Calculated properties

| formula | symmetry | theory | remark | ΔH_mix relative to AgIn2 (I4/mcm) and AgSn2 (I4/mcm) [meV per atom] |
|---|---|---|---|---|
| Ag2InSn3 | Fmm2 | PBEsol | doubtful | 0.434 |